Q: What does SCAN+rVV10 give for the (100) surface of K2TlBr3 (Immm) (9.3 Å film)?
A: The calculated bandgap is 3.89 eV.

Q: What does HSE give for a neutral O vacancy (next to 2 Cd, 2 Mg and 2 Zn) in CdMg6O8Zn (Cmmm, orthorhombic) (32-atom cell, from the pure elements) (remark: doubtful: it includes the strain energy of another functional's geometry)?
A: The formation energy is 3.95 eV.

Q: What does MS1 give for ordered Si3.5Ge1.5C2 (P1, triclinic)?
A: The density of states N(E) averaged over approximately E_F ± 0.4 eV is 0.081 states/eV per atom.

Task: estimate the OFR2 result for a neutral La vacancy in LaNiGe (P63/mmc) (24-atom cell, from the pure elements) (remark: doubtful: it includes the strain energy of another functional's geometry).
Answer: formation energy 4.69 eV

Task: estimate the r²SCAN result for N4YZr4(001) surface (I4/m, tetragonal) (9.1 Å film).
Answer: workfunction 2.40 eV

Q: What does r²SCAN give for a neutral Cl vacancy (1-fold site) in Cl2Li (P-1, triclinic) (24-atom cell, Li-rich) (remark: doubtful: it includes the strain energy of another functional's geometry)?
A: The formation energy is -1.05 eV.

Task: estimate the PET-OMAD-S (machine-learned potential) result for the neutral H interstitial in La3N3O4Si2 (I-4m2, tetragonal) (48-atom cell, from the pure elements).
Answer: formation energy -0.18 eV

Q: What does r²SCAN give for MgPd5Zn2(100) surface (I4/mmm, tetragonal) (10.2 Å film)?
A: The density of states N(E) averaged over approximately E_F ± 0.2 eV is 0.202 states/eV per atom.

Task: estimate the GGA-PBEsol result for BaCuO7Si2Sr (P21, monoclinic) (remark: doubtful).
Answer: hole effective mass (harmonic mean over directions) 2.047 m_0

Q: What does GGA-PBEsol give for AuP7Zn4 (P1, triclinic) (close pair) (remark: doubtful: the reference from which the result counts may be unsound)?
A: The defect–defect interaction energy (negative if attractive) is -0.778 eV.

Q: What does HSE give for O-site Br (site 3 of 3) in magnesium selenate (MgSeO4) (Pnma, orthorhombic) (1 in 32) (remark: doubtful: a label or description may not fit the structure that was computed)?
A: The mean shortest interatomic distance from the doping site is 2.543 angstrom.

Q: What does GGA-PBEsol give for Ag4BaMg2Zn (R-3m, rhombohedral)?
A: The bulk modulus B is 49 GPa.

Q: What does r2SCAN+SOC give for a neutral Bi vacancy in BiCCaLa2 (P4/mmm, tetragonal) (30-atom cell, from the pure elements) (remark: doubtful: it includes the strain energy of another functional's geometry)?
A: The formation energy is 4.23 eV.

Task: estimate the r2SCAN+SOC result for Pt substituting for Pd (site 2 of 2) in Zr8RhPd3 (P4/mmm) (1 in 12).
Answer: density of states N(E) averaged over approximately E_F ± 0.4 eV 0.704 states/eV per atom

Q: What does r2SCAN+rVV10 give for Co-site Ge in AlCoMn2 (F-43m, cubic) (1 in 8) (remark: doubtful: the run may have ended in a false, metastable or unconverged electronic or spin state)?
A: The net spin magnetisation per cell is 68.95 Bohr magnetons and the maximum local spin moment is 3.868 Bohr magnetons.

Q: What does GGA-PBEsol give for Be2MgP2(10-11) surface (P-3m1, trigonal) (14.0 Å film)?
A: The E_vac − E_CBM is 3.35 eV.

Q: What does HSE give for AlCNb (P4/nmm, tetragonal)?
A: The density of states N(E) averaged over approximately E_F ± 0.4 eV is 0.380 states/eV per atom.

Task: estimate the r²SCAN result for CaPZn (C2/m, monoclinic).
Answer: unit-cell parameter a 9.819 angstrom, length of lattice vector b 4.074 angstrom, lattice parameter c 6.455 angstrom, D_calc 3.571 g/cc, nearest-neighbor distance averaged over all atoms 2.606 angstrom and β (conventional cell) 100.7 deg

Task: estimate the HISS result for Mg5GaSn (P4/mmm) (remark: doubtful).
Answer: density of states N(E) averaged over approximately E_F ± 0.4 eV 0.214 states/eV per atom

Task: estimate the r²SCAN result for Co2GeSnZn2 (Amm2, orthorhombic).
Answer: mean atomic volume 15.6 Å3/atom

Q: What does v2-sregTM give for half-Heusler PtSbTb?
A: The maximum local spin moment is 5.843 Bohr magnetons.

Q: What does SevenNet-l3i5 (machine-learned potential) give for a neutral F vacancy in Li4HF3 (Pm-3m) (32-atom cell, from the pure elements)?
A: The formation energy is 5.86 eV.

Q: What does HSE give for Ni3Zn2Zr(10-10) surface (P-3m1, trigonal) (10.8 Å film)?
A: The workfunction is 4.05 eV.

Q: What does r²SCAN give for the (110) surface of HfZrCoNi (Amm2) (6.3 Å film)?
A: The surface energy σ is 1.97 J m⁻².